First-principles data

a-Al2O3 between two TaN(001) contacts, Al atom (bonded to 6 O at 1.83 to 2.06 Å; 5.4 Å into the amorphous Al2O3 from the electrode's outer plane) in a stack | r²SCAN ΔSCF (remark: atoms' shifts narrowly missed their lab check; one small model of the interface; the stack has a lower, rebuilt form; the oxide's binding energies are probably too high) | Fermi-level-referenced Al 2p binding energy (calibrated with one measured line) 76.68 eV